Computed values

Within r²SCAN, the interchange of one Fe atom and one Te atom in iron ditelluride (FeTe2) [Pa-3] (charge: 0) (remark: ends as another defect, in which an exchanged atom lies far from the site that it was given) is found to have a formation energy of a close antisite pair of 3.32 eV.
Within r²SCAN, the interchange of one Ca atom and one Mo atom in Ca3MoO6 [R-3] (charge: 0) is found to have a formation energy of a close antisite pair of 3.60 eV.
Within r²SCAN, the interchange of one O atom and one S atom in thulium oxysulfide (Tm2O2S) [P-3m1] (charge: 0) is found to have a formation energy of a close antisite pair of 3.85 eV.
The interchange of one Ag atom and one Pd atom in Sc5Pd4Ag [P4/mmm] (charge: 0) was studied in r²SCAN, where its formation energy of a close antisite pair equals 0.11 eV.
The interchange of one La atom and one Mg atom in La6Mg23P [Fm-3m] (charge: 0) was studied in r²SCAN, where its formation energy of a close antisite pair equals 1.91 eV.
Within r²SCAN, the interchange of one Mo atom and one Y atom in Y2MoO6 [I41/acd] (charge: 0) is found to have a formation energy of a close antisite pair of 1.92 eV.
The interchange of one Nb atom and one Sb atom in niobium iron antimonide half-Heusler (charge: 0) was studied in r²SCAN, where its formation energy of a close antisite pair equals 3.67 eV.
Within r²SCAN+rVV10, the interchange of one Bi atom and one Ge atom in Bi2Ge2Te5 [R3m] (charge: 0) is found to have a formation energy of a close antisite pair of -0.34 eV.
Within r²SCAN, Mn and Pd on each other's sites in MnPd2 [Pnma] (charge: 0) is found to have a formation energy of a close antisite pair of 0.58 eV.
Within r²SCAN, the interchange of one Ir atom and one Zr atom in Sr2ZrIrO6 [I4/m] (charge: 0) is found to have a formation energy of a close antisite pair of 0.73 eV.
Ca and Si on each other's sites in Ca14Si19 [R-3c] (charge: 0) was studied in r²SCAN, where its formation energy of a close antisite pair equals 2.37 eV.
C and Nb on each other's sites in Nb2C [Pnma] (charge: 0) was studied in r²SCAN (remark: ends as another defect, in which an exchanged atom lies far from the site that it was given), where its formation energy of a close antisite pair equals 11.45 eV.